According to r²SCAN + SOC, Fe$_2$Ge$_3$Mn$_3$ (space group P6$_3$/mcm) has a μ$_{orb}$ of Mn (spins ∥ c) of 0.021 μB, a μ$_{orb}$ of Fe (spins ∥ c) of 0.065 μB, a local orbital moment on Mn for spin quantisation along the a axis of 0.018 μB and a local orbital moment on Fe for spin quantisation along the a axis of 0.056 μB.